First-principles data

HSE run on Co₈Ga in I4/mmm, (001)-oriented surface, thickness t = 7.0 Å (remark: doubtful: the cells may be in different spin or electronic states, so their differences needn't come from the stated change) finished: total magnetic moment per atom = 1.60 μB per atom
HSE run on Pt₂Ni₃ in I4/mmm finished: total magnetic moment per atom = 0.67 μB per atom
vdW-DF2 run on AgAuCu₂F₁₂ in C2 finished: total magnetic moment per atom = 0.00 μB per atom
WC run on Sc₆CoNiIn₄ in I4/mmm (remark: doubtful: a missing or small moment may come from starting with too little spin, or none) finished: total magnetic moment per atom = 0.00 μB per atom
r2SCAN+rVV10 run on VFeSb in P6₃/mmc, (112̄0)-oriented surface, thickness t = 8.7 Å (remark: doubtful: the run may have ended in a false, metastable or unconverged electronic or spin state) finished: total magnetic moment per atom = 1.19 μB per atom
r²SCAN run on FePt2Ni6 in C2/m finished: total magnetic moment per atom = 0.90 μB per atom
HSE06+SOC run on CrGe₂F₆ in P1̄, freestanding sheet, layer number N = 1 finished: total magnetic moment per atom = 0.44 μB per atom
HLE16 run on MgMoF₆ in C2/m, freestanding sheet, 2L finished: total magnetic moment per atom = 0.25 μB per atom
PBEsol+SOC run on BaSrCaRuO₆ in F4̄3m (remark: not the ground state) finished: total magnetic moment per atom = 0.19 μB per atom
GGA-PBEsol run on ErPdGa in Pnma, (001) surface, 3.8 Å film finished: total magnetic moment per atom = 0.81 μB per atom
r²SCAN run on Co₄PtNi₃ in R3m, (112̄0)-oriented surface, thickness t = 5.1 Å finished: total magnetic moment per atom = 1.30 μB per atom
r²SCAN run on gadolinium(III) oxide, film with its surfaces parallel to the (112̄0) planes, thickness ~7 Å, Sc replacing the outermost Gd atoms finished: total magnetic moment per atom = 1.40 μB per atom
PBEsol+SOC run on Fe₄Co₃Pd in I4/mmm, (100)-oriented surface, thickness t = 3.8 Å finished: total magnetic moment per atom = 2.15 μB per atom
r²SCAN run on TiCo₂Al₂ in R3m, (112̄0)-oriented surface, thickness t = 5.5 Å (remark: doubtful: the cells may differ in a second way, such as a distortion that only some of them made, so their differences needn't come from the stated change) finished: total magnetic moment per atom = 0.26 μB per atom
HISS run on Pt₂NiAg in R3̄m, (112̄0)-oriented surface, thickness t = 5.5 Å finished: total magnetic moment per atom = 0.50 μB per atom
r²SCAN run on Mo₂Ru₃Ni in P6̄m2, (112̄0)-oriented surface, thickness t = 6.8 Å finished: total magnetic moment per atom = 0.13 μB per atom
GGA-PBEsol run on Al₃VO₆ in Cm finished: total magnetic moment per atom = 0.20 μB per atom
optPBE-vdW run on L12 UPb₃, (111)-oriented surface, thickness t = 10.9 Å (remark: not the ground state; doubtful: the cell isn't fully relaxed) finished: total magnetic moment per atom = 0.68 μB per atom
HSE run on Ca₂RuAlO₆ in Fm3̄m (remark: not the ground state) finished: total magnetic moment per atom = 0.30 μB per atom
DFT-LDA run on Pu3Ga in Pm-3m (remark: not the ground state) finished: total magnetic moment per atom = 3.84 μB per atom
HSE run on Mg₄VO₅ in I4/m, (001)-oriented surface, thickness t = 6.4 Å (remark: not the ground state) finished: total magnetic moment per atom = 0.30 μB per atom
rMS-RPBEl run on ZrV₂SnSe₈ in C2 finished: total magnetic moment per atom = 0.18 μB per atom
r²SCAN run on Co₃Cu in R3̄m, (112̄0)-oriented surface, thickness t = 7.4 Å finished: total magnetic moment per atom = 1.38 μB per atom
GGA-PBEsol run on orthorhombic erbium manganite, (001)-oriented surface, thickness t = 5.2 Å finished: total magnetic moment per atom = 1.38 μB per atom
SOGGA11 run on Mn₄Fe₂GeSi in P4̄m2 finished: total magnetic moment per atom = 0.51 μB per atom
vdW-DF-cx run on Mg2Sc3Ni2 in Cmmm, (110) surface, 10.8 Å film finished: total magnetic moment per atom = 0.00 μB per atom
GGA-PBEsol run on PtFe₅ in P1̄ finished: total magnetic moment per atom = 2.25 μB per atom
r²SCAN run on ThFe₂Si₂ in I4/mmm, (100)-oriented surface, thickness t = 4.0 Å finished: total magnetic moment per atom = 0.53 μB per atom
r²SCAN run on FeCoNi₃ in R3m, (112̄0)-oriented surface, thickness t = 4.9 Å finished: total magnetic moment per atom = 1.47 μB per atom
r2SCAN+rVV10 run on RhNi₃ in Pmmn, (100)-oriented surface, thickness t = 8.2 Å finished: total magnetic moment per atom = 0.90 μB per atom
HSE run on YFe2Ge2 in I4/mmm, (100) surface, 7.9 Å film finished: total magnetic moment per atom = 1.01 μB per atom
GGA-PBEsol run on Ba₆Ni₂S₇O in C2 finished: total magnetic moment per atom = 0.25 μB per atom